DFT results

Ga2AlP3 (I-4m2) was studied in PBEsol, where its atomic volume equals 20.2 Å^3/atom.
Within PBE+U, a Be$_3$ZnS$_2$Se$_2$(11-20) slab (R3m, #160) (9.0 Å thick) (remark: doubtful: it includes the strain energy of another functional's geometry) is found to have an E$_{surf}$ of 0.28 J m-2.
Within LDA, a (11-20)-oriented film of Ni$_2$AsI (thickness ≈ 8 Å, indices referred to the ordered cell) is found to have an E$_{vac}$ − E$_F$ of 4.90 eV.
In2Ga4AsN5 (Cm) was studied in PBE+D3, where its calculated band-gap energy equals 0.00 eV.
The (11-20) surface of CdZrCSe (P3m1) (8.0 Å film) was studied in PBE0@PBE, where its ionization energy equals 5.27 eV.
Within PBE, a CaCd$_2$As$_2$(11-20) slab (P-3m1, #164) (4.5 Å thick) is found to have an ionization energy of 4.70 eV.
Within rSCAN, a neutral O vacancy (next to 1 Mg and 3 Zn) in MgCdZnO3 (P3m1) (24-atom cell, from the pure elements) (remark: doubtful: it includes the strain energy of another functional's geometry) is found to have an E$_f$ of 5.01 eV.
Within HSE06@PBE, a β-Si$_3$N$_4$(0001) slab (P6$_3$/m, #176) (5.9 Å thick) is found to have a calculated band-gap energy of 3.63 eV. Measurements on bulk Si3N4 (amorphous) find a band gap of 5.0 eV (298 K).
The (110) surface of zinc-blende ZnS (F-43m) (7.6 Å film) was studied in rev-vdW-DF2 (remark: doubtful: it includes the strain energy of another functional's geometry), where its E$_{surf}$ equals 0.60 J m-2.
a wurtzite GaP(10-10) slab (P6$_3$mc, #186) (10.1 Å thick) was studied in PET-OMAD-S (machine-learned potential), where its E$_{surf}$ equals 0.76 J m-2. In the lab, GaP (F-43m) shows a surface energy of 0.94 J/m² ((110) face, fracture energy, fracture experiments).
Within PBEsol, ordered K$_{0.5}$Rb$_{1.5}$FCl (Pm, #6) (remark: doubtful) is found to have a harmonic mean of the directional hole effective masses of 6.438 m_0.
Within PBEsol, the (100) surface of TiSiO4 (Cmmm) (15.7 Å film) is found to have an EA of 6.65 eV.
Within PBEsol, a neutral Ge vacancy in a sheet of GeC (32-atom cell) (remark: doubtful) is found to have a maximum local spin moment of 0.316 μB.
A 2D form of ordered InSe$_{0.5}$S$_{0.5}$ (P-3m1, #164) (N = 2 layers) was studied in HSE06@PBE, where its ionization energy equals 6.22 eV.
Within r²SCAN, the (001) surface of rock-salt PbSe (Fm-3m) (18.5 Å film) (remark: doubtful: it includes the strain energy of another functional's geometry) is found to have an E$_{surf}$ of 0.22 J m-2.
CsCrS$_2$ (R-3m, #166) was studied in PBEsol, where its calculated maximum gap around the Fermi energy equals 0.663 eV and its calculated E$_{LUMO}$ − E$_{HOMO}$ equals 0.663 eV.